Computed values

formula & theory & shortest distance across [Å] & interface dipole [eV] \\
\hline
P42/mnm IrO2(100) on P2/c MgWO4(010) & r²SCAN+rVV10 & 1.98 & 1.30 \\
Sc$_3$InN(111)/AlN(0001)B interface, coincidence cell 2 & r²SCAN+rVV10 & 1.95 & 0.894 \\